Simulation summary

the gas-phase dissociative ionization e⁻ + AlMe2(O2CH) → AlMe(O2CH) + CH3⁺ + 2 e⁻ by ωB97M-V//ωB97X-D3(BJ) (remark: not checked against measurements) => thermochemical threshold energy at 0 K 13.56 eV
gaseous Mn(MeCp)(CO)3, name: tricarbonyl(methylcyclopentadienyl)manganese by ωB97M-V//ωB97X-D3(BJ) (remark: not checked against measurements; the double hybrid and the other functionals disagree) => vertical ionization energy 7.72 eV
rutile TiO₂ codoped with 1 Al_Ti and 1 Ta_Ti per 8 f.u., lowest-energy configuration found, (110) film under +2% biaxial strain, space group P1 by DD-PBE0 on r2SCAN+rVV10 geometries (remark: not checked against measurements; for one orientation of the dopants) => computed band gap 3.32 eV
gas-phase reaction SiH3(NiPr2) + HF → SiH2F(NiPr2) + H2 by transition-state theory on PBE0-D3(BJ) (remark: not checked against measurements; the barrier from the reactants' complex may be much higher) => log10 of the rate per molecule in s⁻¹ under 100 Pa of the co-reactant (200 °C) -8.5, log10 of the rate per molecule in s⁻¹ under 100 Pa of the co-reactant (300 °C) -6.6, log10 of the rate per molecule in s⁻¹ under 100 Pa of the co-reactant (400 °C) -5.3